DFT results

crystal; space group; system; theory; remark; result
MgZnO₂, Pmc2₁ phase, with 6.25% of Mg replaced by Ta (1.3 × 10^21 cm^-3); -; ordered alloy, periodic array of neutral dopants, at the undoped r2SCAN lattice, site symmetry 1, no spin-orbit coupling; TASK on r2SCAN geometries; "not checked against measurements; another form is close in energy, and other methods may prefer it"; dopant scattering strength for electrons 1.26 eV from the band edge at scattering vector 0.74 Å⁻¹, as rms matrix element times cell volume 71 eV Å³
Ni2Al3; P-3m1; Fe migration by the vacancy mechanism, on Ni's site, paired with a vacancy of Ni, rich limits set by the pure elements or spontaneous vacancies, ignoring other compounds; DFT (r2SCAN); "this method missed its lab check; the whole cell distorts, so it may depend on the cell's size; diffusion in real samples may be far faster"; "Q with thermal equilibrium vacancies (Ni-rich limit) 4.46 eV; Q with thermal equilibrium vacancies (Al-rich limit) 2.86 eV"
GaN(101̄0) surface without adsorbates; -; "reaction PH3(g) → PH2* + H* (dissociative adsorption; PH2 goes to the Ga atom and H to the N atom) at two top atoms that face each other across a trough (bare Ga and bare N), 1.32 nm² cell"; r2SCAN+rVV10; -; "Bader net atomic charge on the reacting Ga atom, transition state 1.54 e; Bader net atomic charge on the reacting N atom, transition state -1.57 e; Bader net atomic charge on the reacting P atom, transition state 1.08 e; Bader net atomic charge on the reacting H atom, transition state 0.05 e"
argutite (GeO₂); -; Cd(Ge) center, charge -1, spin 1/2, about D2h symmetry, nucleus: Ge with 6 O at 1.87 to 1.91 Å, 5.76 Å from the atom with the most spin, mean of 2 alike; r2SCAN on HSE06 geometries; the isotropic part lacks core polarization; "⁷³Ge Fermi contact hyperfine interaction 0.93 MHz; ⁷³Ge anisotropic hf coupling A_aniso (A∥ = A_iso + 2A_aniso) -0.02 MHz"
interstitial O near the interface of SiO2 on Si(111); -; 6.2 Å into the amorphous SiO2 from interface 1, bonded to 2 Si at charge 0, bonded to 2 Si at charge -2; hybrid DFT (HSE06); "one site in one model; includes a wider rearrangement of the stack; the defect moves or rebonds away from this site; not converged with the cell's size; its depth differs with its charge; this method missed its lab check; includes rebonding"; ΔQ (0/-2) 26.8 amu^½ Å
the reaction cyclo[C(CH3)(SiCl2)CHCHCHCH]* → cyclo[C(CH3)(SiCl)CHCHCHCH]* + Cl* on Si-terminated ZrSi2(021) (axes c < a < b); -; -; harmonic transition-state theory on rev-vdW-DF2; this method missed its lab check on barriers; "log10 of the forward rate constant in s⁻¹ at 200 °C 9.2; log10 of the forward rate constant in s⁻¹ at 300 °C 9.8; log10 of the forward rate constant in s⁻¹ at 400 °C 10.1; common logarithm of the rate constant of the back reaction in s⁻¹ per site, at 300 °C and unit coverages 4.2"
diamond cubic Si; -; N(Si)–Niᵢ, net spin 1 μB at charge 0 and 0 μB at charge -1; r2SCAN + one-dimensional multiphonon theory with HSE06 coupling; "from an extrapolated curve; other routes probably dominate; such values missed their lab check badly, and real capture can be far faster"; "electron capture cross section by direct multiphonon emission at 300 K for the defect in charge state 0 5.8e-19 cm²; direct MPE hole capture cross section at 300 K (initial charge -1) 7.1e-15 cm²"
chd adsorbed on Mo(110) precovered with 1.1 PhMe per nm²; -; 1.75 nm² cell, chd: 1,3-cyclohexadiene; RPBE//rev-vdW-DF2; "the same calculation in rev-vdW-DF2 missed its lab check on clean surfaces; the clean surface's cell may differ in width"; coverage-induced change in adsorption energy from the clean surface (positive if weaker) 0.29 eV